Computed values

With r²SCAN, we obtain for Nb6PtAg (No. 200) a mean Bader charge (Nb) of 0.55 e, a mean Bader charge (Pt) of -2.06 e and a mean Bader charge (Ag) of -1.27 e.
With r²SCAN, we obtain for La2Rh2Si (No. 15) a permittivity at 633 nm (ε1) of 2.4 and a permittivity at 633 nm (ε2) of 21.
Calculations on Mg3Ag4Ga (No. 71) with r²SCAN yield a mean Bader basin volume (Mg) of 6.3 Å³, a mean Bader basin volume (Ag) of 23.7 Å³ and a mean Bader basin volume (Ga) of 28.6 Å³.
With r²SCAN+U, we obtain for Mg30CrTiO32 (No. 123) a magnetisation of 0.039 T.
With r²SCAN+rVV10, we obtain for PbPdNpSe3 (No. 11) a volume of 25.6 Å³ per atom.
Calculations on Na2Cd2O3 (No. 14) with r²SCAN with spin–orbit coupling yield a valence spin splitting of 0.00 meV, a valence spin splitting coefficient α of 0.00 eV Å, a conduction spin splitting of 0.00 meV and a conduction spin splitting coefficient α of 0.00 eV Å.
With r²SCAN, we obtain for Ca2HfRh4As3 (P-4m2) a computed band gap with spin-orbit coupling of 0.00 eV.
With r²SCAN, we obtain for La2MgPdO6 (No. 14) an elastic constant (C11) of 265 GPa, an elastic constant (C12) of 124 GPa, an elastic constant (C13) of 111 GPa, an elastic constant (C22) of 206 GPa, an elastic constant (C23) of 84.9 GPa and an elastic constant (C33) of 279 GPa.
With r²SCAN, we obtain for Cu5P (No. 65) a colour CIELAB (L*) of 77, a colour CIELAB (a*) of 6, a colour CIELAB (b*) of 2 and a colour CIELAB (C*) of 6.
With r²SCAN+rVV10, we obtain for Na3CaEu2BiSb2 (No. 38) a hole mass (along a) of 0.84 m_e and a hole mass (along c) of 6.3 m_e.
With r²SCAN, we obtain for Mn2Rh4GaGe (No. 166) a site moments (Mn) of 3.84 μB and a site moments (Ga) of -0.04 μB.
Calculations on Pb2InGeS5 (No. 36) with r²SCAN yield a nearest neighbours (Ge–S) of 2.23 Å, a nearest neighbours (In–S) of 2.55 Å and a nearest neighbours (Pb–S) of 2.82 Å.
Calculations on C5H9AuBr3N (No. 62) with r²SCAN+rVV10 yield a mean Bader charge (N) of -1.44 e, a mean Bader charge (H) of 0.04 e, a mean Bader charge (Au) of 0.63 e, a mean Bader charge (C) of 0.28 e and a mean Bader charge (Br) of -0.31 e.
Calculations on Y3Ni4Al2 (No. 12) with r²SCAN yield a states at the Fermi level of 0.59 per eV per atom.
Calculations on K3H2Cl (P-3m1) with r²SCAN yield a r2SCAN gap without the coupling of 4.24 eV.
With r²SCAN, we obtain for CaCo3Ge2 (No. 191) a mean Bader basin volume (Ca) of 12.8 Å³, a mean Bader basin volume (Co) of 14.7 Å³ and a mean Bader basin volume (Ge) of 15.9 Å³.
With r²SCAN, we obtain for Nb3SnH2 (No. 40) a mean Bader charge (Nb) of 0.71 e, a mean Bader charge (Sn) of -0.80 e and a mean Bader charge (H) of -0.67 e.
Calculations on TiCrP (No. 189) with r²SCAN yield a magnetic moment of 0.09 μB per atom.
Calculations on Ce2PH4 (No. 166) with r²SCAN yield a resistivity times mean free path along worst axis of 706 ×10⁻¹⁶ Ω m².
Calculations on MgNi4As2 (No. 136) with r²SCAN yield a unscreened plasma energy of free electrons of 3.60 eV, a least unscreened plasma energy over polarisations of 3.24 eV, a lowest plasmon of 18.21 eV, a plasmonic quality −ε1/ε2 at 633 nm of 0.25, a sunlight absorbed by an opaque piece of 40 % and a daylight through a 10 nm film of 34 %.
Calculations on BiO(NO3) (No. 39) with r²SCAN+rVV10 yield an elastic constant (C44) of 15.2 GPa, an elastic constant (C55) of 25.0 GPa and an elastic constant (C66) of 25.7 GPa.
With r²SCAN, we obtain for PdGeTe (No. 198) a bulk modulus of 96 GPa.
With r²SCAN+rVV10, we obtain for Ba2Bi2S5 (No. 12) an elastic constant (C46) of -1.3 GPa.
With r²SCAN, we obtain for Zn3(VO)2(PO4)4 (No. 42) a hole mass (along a) of 8.2 m_e, a hole mass (along b) of 15 m_e and a hole mass (along c) of 20 m_e.
Calculations on Sr2Au7In2 (No. 12) with r²SCAN yield a colour CIELAB (L*) of 86, a colour CIELAB (a*) of -2, a colour CIELAB (b*) of 8 and a colour CIELAB (C*) of 8.
Calculations on InGeF5 (C2/m) with r²SCAN+rVV10 yield a nearest neighbours (In–F) of 2.04 Å and a nearest neighbours (Ge–F) of 2.07 Å.
Calculations on Zr2TiPd4P4 (No. 6) with HSE yield a computed band gap of 0.00 eV.
Calculations on Sc6Bi2Sb3Te (No. 12) with r²SCAN+rVV10 yield a colour CIELAB (L*) of 72, a colour CIELAB (a*) of -1, a colour CIELAB (b*) of -1 and a colour CIELAB (C*) of 1.
With r²SCAN, we obtain for Y2InSi2 (No. 55) a states at the Fermi level of 0.30 per eV per atom.
Calculations on V2P (No. 189) with r²SCAN yield a reflectance (450 nm) of 59 %, a reflectance (550 nm) of 59 %, a reflectance (633 nm) of 63 % and a reflectance (650 nm) of 65 %.
Calculations on Ba3AgNbS6 (R-3c) with r²SCAN+rVV10 shifted to the HSE06 gap yield a computed onset above band gap of 0.17 eV, an onset of direct absorption at 10 per μm of 1.75 eV, a direct absorption at 589 nm of 22 per μm and an efficiency of an ideal solar cell 0.5 μm thick by direct absorption of 26.9 %.
With r²SCAN+U, we obtain for MnFe2Sb2(PO4)6 (R-3) a formation energy of -2.21 eV per atom.